Calculated properties

[scalar-relativistic ωB97M-V] two-atom system of uncharged Ne and K in free space, lowest state found, head-on (180° c.m. scattering), c.m. energies (remark: not checked against measurements): distance of closest approach at 1 eV = 2.025 Å, distance of closest approach at 3 eV = 1.756 Å, distance of closest approach at 10 eV = 1.454 Å, distance of closest approach at 30 eV = 1.149 Å, distance of closest approach at 100 eV = 0.812 Å, distance of closest approach at 300 eV = 0.593 Å
[scalar-relativistic MP2] two-atom system of uncharged Ni and Hf in free space, lowest state found, head-on (180° c.m. scattering), c.m. energies (remark: not checked against measurements; lacks spin-orbit coupling, which matters here; far from CCSD(T), as second order isn't enough): distance of closest approach at 30 eV = 1.253 Å
[scalar-relativistic r2SCAN] two-atom system of uncharged B and Ta in free space, lowest state found, head-on (180° c.m. scattering), c.m. energies (remark: not checked against measurements): distance of closest approach at 1000 eV = 0.4134 Å, distance of closest approach at 3000 eV = 0.2697 Å
[scalar-relativistic PBE0] two-atom system of uncharged He and Br in free space, lowest state found, head-on (180° c.m. scattering), c.m. energies (remark: not checked against measurements): distance of closest approach at 1 eV = 1.806 Å, distance of closest approach at 3 eV = 1.493 Å, distance of closest approach at 10 eV = 1.148 Å, distance of closest approach at 30 eV = 0.857 Å, distance of closest approach at 100 eV = 0.608 Å, distance of closest approach at 300 eV = 0.4056 Å
[scalar-relativistic PBE0] an isolated pair of neutral Ne and In atoms, lowest electronic state found, head-on collision, by centre-of-mass energy (remark: not checked against measurements): distance of closest approach at 1 eV = 2.093 Å, distance of closest approach at 3 eV = 1.788 Å, distance of closest approach at 10 eV = 1.486 Å, distance of closest approach at 30 eV = 1.236 Å, distance of closest approach at 100 eV = 0.971 Å, distance of closest approach at 300 eV = 0.719 Å
[scalar-relativistic MP2] two-atom system of uncharged Be and Te in free space, lowest state found, head-on (180° c.m. scattering), c.m. energies (remark: not checked against measurements): distance of closest approach at 1 eV = 1.602 Å, distance of closest approach at 3 eV = 1.519 Å, distance of closest approach at 10 eV = 1.342 Å, distance of closest approach at 30 eV = 1.097 Å, distance of closest approach at 100 eV = 0.810 Å, distance of closest approach at 300 eV = 0.588 Å
[scalar-relativistic PBE0] two-atom system of uncharged Te and Pt in free space, lowest state found, head-on (180° c.m. scattering), c.m. energies (remark: not checked against measurements): distance of closest approach at 300 eV = 1.018 Å, distance of closest approach at 1000 eV = 0.765 Å, distance of closest approach at 3000 eV = 0.563 Å
[scalar-relativistic LDA] two-atom system of uncharged B and Sr in free space, lowest state found, head-on (180° c.m. scattering), c.m. energies (remark: not checked against measurements): distance of closest approach at 1000 eV = 0.3711 Å, distance of closest approach at 3000 eV = 0.224 Å
[scalar-relativistic Hartree-Fock] an isolated pair of neutral O and Xe atoms, lowest electronic state found, head-on collision, by centre-of-mass energy (remark: not checked against measurements): distance of closest approach at 1000 eV = 0.4774 Å, distance of closest approach at 3000 eV = 0.3097 Å
[scalar-relativistic CCSD(T)] an isolated pair of neutral H and Mo atoms, lowest electronic state found, head-on collision, by centre-of-mass energy (remark: not checked against measurements): distance of closest approach at 1 eV = 1.197 Å, distance of closest approach at 3 eV = 1.111 Å, distance of closest approach at 10 eV = 0.941 Å, distance of closest approach at 30 eV = 0.738 Å, distance of closest approach at 100 eV = 0.519 Å, distance of closest approach at 300 eV = 0.3382 Å
[scalar-relativistic Hartree-Fock] two-atom system of uncharged Mg and Tl in free space, lowest state found, head-on (180° c.m. scattering), c.m. energies (remark: not checked against measurements; lacks spin-orbit coupling, which matters here): distance of closest approach at 1 eV = 2.372 Å, distance of closest approach at 3 eV = 2.061 Å, distance of closest approach at 10 eV = 1.673 Å, distance of closest approach at 30 eV = 1.358 Å, distance of closest approach at 100 eV = 1.059 Å, distance of closest approach at 300 eV = 0.807 Å
[scalar-relativistic r2SCAN] an isolated pair of neutral Ne and W atoms, lowest electronic state found, head-on collision, by centre-of-mass energy (remark: not checked against measurements): distance of closest approach at 1000 eV = 0.512 Å, distance of closest approach at 3000 eV = 0.3506 Å
[scalar-relativistic Hartree-Fock] an isolated pair of neutral Cu and Bi atoms, lowest electronic state found, head-on collision, by centre-of-mass energy (remark: not checked against measurements; lacks spin-orbit coupling, which matters here): distance of closest approach at 1 eV = 2.145 Å, distance of closest approach at 3 eV = 1.952 Å, distance of closest approach at 10 eV = 1.688 Å, distance of closest approach at 30 eV = 1.432 Å, distance of closest approach at 100 eV = 1.156 Å
[scalar-relativistic LDA] two-atom system of uncharged Mg and Lu in free space, lowest state found, head-on (180° c.m. scattering), c.m. energies (remark: not checked against measurements): distance of closest approach at 1 eV = 2.315 Å, distance of closest approach at 3 eV = 2.018 Å, distance of closest approach at 10 eV = 1.634 Å, distance of closest approach at 30 eV = 1.317 Å, distance of closest approach at 100 eV = 1.007 Å, distance of closest approach at 300 eV = 0.750 Å
[scalar-relativistic PBE0] an isolated pair of neutral Si and Kr atoms, lowest electronic state found, head-on collision, by centre-of-mass energy (remark: not checked against measurements): distance of closest approach at 1000 eV = 0.508 Å, distance of closest approach at 3000 eV = 0.3316 Å
[scalar-relativistic CCSD(T)] two-atom system of uncharged K and Ba in free space, lowest state found, head-on (180° c.m. scattering), c.m. energies (remark: not checked against measurements): distance of closest approach at 1000 eV = 0.607 Å, distance of closest approach at 3000 eV = 0.4162 Å